K2Pb2Se3 [R3]
functional: PBEsol, on the structure from r2SCAN, of the electrons alone, at long wavelengths
index of refraction (GGA-PBEsol): 2.746
Δn (PBEsol): 0.082

Na2TiTeO6 [R3]
functional: PBEsol, on the structure from HSE06, of the electrons alone, at long wavelengths
index of refraction (GGA-PBEsol): 1.947
Δn (PBEsol): 0.385

Ba(IO3)2 [Cm]
functional: PBEsol, on the structure from optB86b-vdW, of the electrons alone
index of refraction (GGA-PBEsol): 1.944
Δn (PBEsol): 0.167